Compound, Theory, Remark, Transition-state Sc–C bond length for the bond being broken [Å], "Imaginary frequency of the transition state (magnitude, rigid slab) [cm⁻¹]", q_Bader(ads) at the TS [e], Zero-point energy contribution to the forward activation barrier [eV]
the reaction Sc(CH3NCH2)(N(CH3)2)2* → Sc(N(CH3)2)2* + CH3NCH2* on Sc/Si-terminated ScSi(010) (axes c < a < b), rev-vdW-DF2, further bonds break past the saddle, 3.20, 193, -1.23, -0.11